Computed values

formula  symmetry  case  method  remark  minimum Au–B interatomic distance in charge state +1 [Å]  minimum Au–B interatomic distance in charge state -3 [Å]
B4C  Cm, #8  Au in an interstitial position  DD-RSH-CAM  this charge state isn't settled  2.00  1.92